Compound; System; Functional; Remark; ¹⁷O C_Q [MHz]
a-InGaZnO4 at a low density of 5.24 g/cm³; "O atom (bonded to 2 Ga; to 2 Ga and 1 Zn without the defect; 2.39 Å from the defect) at interstitial H (charge +1; as a hydroxyl; nearest metals Zn at 2.5 Å, In at 2.7 Å, Ga at 3.2 Å, Ga at 3.4 Å and Zn at 3.5 Å)"; HSE06 on r2SCAN geometries; "such values missed their lab check; a learned potential made the glass"; -5.05